First-principles data

Cd3O2S in Cc, electrons by HSE06 + SOC => Seebeck coefficient at 300 K and a carrier concentration of 1e+18 cm⁻³ -255 μV K⁻¹, Seebeck coefficient at 300 K and a carrier concentration of 1e+19 cm⁻³ -95 μV K⁻¹, Seebeck coefficient at 300 K and a carrier concentration of 1e+20 cm⁻³ -26 μV K⁻¹
hexagonal LaZnSn in P6<sub>3</sub>/mmc, holes by r2SCAN + SOC (remark: The undoped crystal's own electrons and holes change the coefficient by 10 μV/K or more up to 10²⁰ per cm³ at 300 K, up to 10²¹ at 600 K and up to 10²¹ at 900 K, and the second set's often at heavier doping and lower temperature too. Those values, of which some even have their sign reversed, hang on the overlap, and on giving electrons and holes the same relaxation time. r2SCAN can close a real gap. HSE06 gives these bands no gap) => Seebeck coefficient at 300 K and a carrier concentration of 1e+18 cm⁻³ -23 μV K⁻¹, Seebeck coefficient at 300 K and a carrier concentration of 1e+19 cm⁻³ -23 μV K⁻¹, Seebeck coefficient at 300 K and a carrier concentration of 1e+20 cm⁻³ -22 μV K⁻¹, Seebeck coefficient at 300 K and a carrier concentration of 1e+21 cm⁻³ 11 μV K⁻¹
monoclinic AuSbO<sub>3</sub> in C2/m, negative charge carriers (e⁻) by r2SCAN + SOC (remark: The undoped crystal's own electrons and holes change the coefficient by 10 μV/K or more up to 10²⁰ per cm³ at 300 K, up to 10²⁰ at 600 K and up to 10²⁰ at 900 K, and the second set's often at heavier doping and lower temperature too. Those values hang on the overlap, and on giving electrons and holes the same relaxation time. r2SCAN can close a real gap. HSE06 gives these bands a gap of 0.44 eV) => Seebeck coefficient at 300 K and a carrier concentration of 1e+18 cm⁻³ -14 μV K⁻¹, Seebeck coefficient at 300 K and a carrier concentration of 1e+19 cm⁻³ -26 μV K⁻¹, Seebeck coefficient at 300 K and a carrier concentration of 1e+20 cm⁻³ -78 μV K⁻¹, Seebeck coefficient at 300 K and a carrier concentration of 1e+21 cm⁻³ -16 μV K⁻¹
KAl(CO3)(OH)2 in Cmcm, electrons by r2SCAN + SOC => Seebeck coefficient at 300 K and a carrier concentration of 1e+18 cm⁻³ -432 μV K⁻¹, Seebeck coefficient at 300 K and a carrier concentration of 1e+19 cm⁻³ -239 μV K⁻¹, Seebeck coefficient at 300 K and a carrier concentration of 1e+20 cm⁻³ -85 μV K⁻¹, Seebeck coefficient at 300 K and a carrier concentration of 1e+21 cm⁻³ -49 μV K⁻¹